Simulation summary

SeO2 (selenium dioxide) (space group Pmc2_1, No. 26), +2% equibiaxial strain in (001) | HSE06@PBE (remark: doubtful: the step to a band edge, which was taken from another method's bands, may not hold here) | calculated band gap 4.81 eV
AsBrFe2 (space group P-6m2, No. 187), P = 5 GPa | DFT-PBE | total magnetic moment per atom 0.95 μB per atom
Co7Mo3Nb2W (space group R3m, No. 160), +0.75% equibiaxial strain in (11-20) | DFT-PBEsol | total magnetic moment per atom 0.14 μB per atom
HfO5W (space group C2, No. 5) | DFT-PBEsol | V/N 12.2 A^3/atom